Crystal & Symmetry & Case & Theory & Remark & Total magnetic moment per atom [μ_B/atom] \\
\hline
NaLiMn3Te4 & Cm & - & GGA-PBEsol & - & 1.61 \\
PtNi2 & I41/amd & - & HSE & - & 0.75 \\
WRhNi6 (100) & I4/mmm & 7.3 Å thick film & HSE & - & 0.57 \\
VPt3S4Se4 & Pm & two-dimensional structure, 2-layer-thick film & vdW-DF & - & 0.08 \\
FePdTe4 & P2/m & - & HSE & - & 0.19 \\
FeAu4 & - & (101) surface slab, parent-cubic {551} orientation, thickness of about 8 Å, with replacement of the outermost gold by copper & HSE & - & 0.68 \\
BaSrLaFeO6 & F-43m & - & HSE & not the ground state & 0.30 \\
SrCuMnSe3 (010) & P21/m & 7.8 Å thick film & r²SCAN & - & 0.67 \\